- GeSi₃O₈ (space group P2/m, No. 10), neutral silicon vacancy (site 1 of 2), pure-element reservoirs, 48-atom supercell: PBEsol ΔEf 14.34 eV
- CuPd₂Li (space group Fm3̄m, No. 225), (1 1 0) facet, 10.6 Å slab: LDA (remark: doubtful: it includes the strain energy of another functional's geometry) surface energy per unit area 1.57 J/m2
- PtCdSb3 (space group I4mm), sheet, 3 layers: LDA (VWN) DOS within ~0.2 eV of EF 0.521 states/eV per atom
- Al₃Pt₂Nb (space group Pmc2₁, No. 26), palladium on the platinum site (9-fold site), 12.5% Pd doping: PBE DOS within ~0.4 eV of EF 0.464 states/eV per atom
- Zn₃MgS₃Te (space group P3m1, No. 156), neutral magnesium vacancy, pure-element reservoirs, 32-atom supercell: MACE-MPA-0 (machine-learned potential) ΔEf 4.27 eV
- 6H-ZnS (space group P63mc), (10-10) surface, 7.8 Å film: PBE conduction band minimum below the vacuum level 4.17 eV; vs measured: ZnS (phase not stated): electron affinity = 3.9 eV (300 K)
- Ti₃Zr₃Pb₆O₁₇Cl (space group Cm, No. 8): HSE06 (remark: doubtful) max. atomic spin moment ms 0.001 μ_B
- AlGa₄P₅ (space group Imm2, No. 44), (1 0 0) facet, 5.8 Å slab: PBE conduction band minimum below the vacuum level 4.96 eV
- AlGaN₂ (space group P3m1, No. 156), neutral aluminum vacancy, 36-atom simulation cell: PBE (remark: doubtful) total spin moment ms of the cell 3 μ_B
- ZnBeO₂ (space group P3m1, No. 156), (112̄0) facet, 5.9 Å slab: LDA surface energy per unit area 1.25 J/m2
- MoWO₆ (space group Pm, No. 6), sheet, layer number N = 1: vdW-DF-C09 (remark: doubtful) conduction band minimum below the vacuum level 7.56 eV
- Th₂SiGe (space group Pmc2₁, No. 26), (0 1 0) facet, 5.9 Å slab: r²SCAN DOS within ~0.2 eV of EF 1.064 states/eV per atom
- Ge₄SSe₃, sheet: MS2 ionization potential 4.34 eV
- ZnHg₂MgTe₄ (space group I4̄, No. 82): PBE+D3(BJ) cell volume per atom 33.2 A^3/atom
- Sc2InN3 (space group I4/mmm), (110) surface, 4.6 Å film: PBE surface energy per unit area 0.94 J/m2
- PbSe (space group Cmcm, No. 63): HSE06@PBE theoretical lowest direct band-gap energy E_dir 1.149 eV; vs measured: PbSe (rocksalt, Fm-3m): smallest direct gap = 0.29 eV (300 K, direct)